1. Ag$_2$GeMgTe$_4$ in I$\bar{4}$2m, no. 121: HSE06 hybrid DFT calculated least direct gap 0.81 eV, calculated band gap with spin-orbit coupling 0.57 eV, calculated least direct gap with spin-orbit coupling 0.57 eV
2. Cu3AuIn in Imma: r2SCAN meta-GGA field gradient Vzz (In) -5.27 ×10²¹ V/m², field gradient's asymmetry (In) 0.79, quadrupole coupling size (In) 98.3 MHz, highest NQR line (In) 15.5 MHz
3. Ni2IrPt2 in R-3m: r2SCAN meta-GGA elastic constant (C11) 447 GPa, elastic constant (C12) 198 GPa, elastic constant (C13) 169 GPa, elastic constant (C33) 380 GPa, elastic constant (C44) 62.0 GPa, elastic constant (C14) 4.9 GPa
4. CaFeLaO$_4$ in I4mm, no. 107: r²SCAN+U shifted to the HSE06 gap refractive index at long wavelengths 2.10, electronic permittivity 4.40, refractive index at 589 nm 2.16, birefringence at long wavelengths 0.001, birefringence at 589 nm 0.010, Abbe number 23
5. CPSb$_2$Ti$_4$ in P$\bar{3}$m1, no. 164: r2SCAN meta-GGA volume 16.4 Å³ per atom
6. C10H15CaNO9P2 in P-1: r²SCAN+rVV10 mean electron mass 5.70 electron masses
7. Ca$_2$GeSn in Amm2, no. 38: r2SCAN meta-GGA (remark: metallic, and in good metals electrons carry most of the heat) bulk over shear modulus 1.47, longitudinal sound speed 4.64 km/s, transverse sound speed 2.77 km/s, mean sound speed 3.07 km/s, Debye temperature 302 K, minimum lattice thermal conductivity 0.62 W/(m K)
8. As$_3$Co$_2$Mn$_3$Ru in Amm2, no. 38: r2SCAN meta-GGA mean Bader basin volume (Mn) 10.9 Å³, mean Bader basin volume (Co) 11.8 Å³, mean Bader basin volume (Ru) 16.3 Å³, mean Bader basin volume (As) 16.9 Å³
9. CuMnTi$_2$ in Fm$\bar{3}$m, no. 225: r2SCAN meta-GGA absorption of a small sphere in water (400 to 700 nm) 11 μm²/μm³, absorption of a small sphere in water (700 to 1350 nm) 4.0 μm²/μm³
10. FeRu$_3$ in Pmm2, no. 25: r2SCAN meta-GGA field gradient Vzz (Fe) 3.04 ×10²¹ V/m², field gradient's asymmetry (Fe) 0.28
11. CuN$_2$Zr$_4$ in Cmcm, no. 63: r2SCAN meta-GGA colour CIELAB (L*) 76, colour CIELAB (a*) -2, colour CIELAB (b*) 5, colour CIELAB (C*) 6
12. Cu7Al in Fm-3m: r2SCAN meta-GGA electrons per atom (filled shells, Cu 3d) 9.8, band centre from the Fermi level (filled shells, Cu 3d) -3.22 eV, electrons per atom (filled shells, Al 3p) 2.9, band centre from the Fermi level (filled shells, Al 3p) -4.17 eV
13. BiO$_8$Pd$_6$ in Fm$\bar{3}$m, no. 225: r2SCAN meta-GGA unscreened plasma energy of free electrons 1.21 eV, interband onset 1.19 eV, sunlight absorbed by an opaque piece 69 %, daylight through a 10 nm film 49 %, mean interband ε2 from 800 to 2500 nm 1.7
14. Ta4C2PS in P-6m2: r2SCAN meta-GGA bulk modulus 229 GPa
15. Al2O3 in Pnnm: r2SCAN meta-GGA mean electron mass 0.46 electron masses
16. Bi$_2$SbSr$_4$ in I$\bar{4}$2d, no. 122: r²SCAN+rVV10 permittivity at 633 nm (ε1) 8.9, permittivity at 633 nm (ε2) 0.28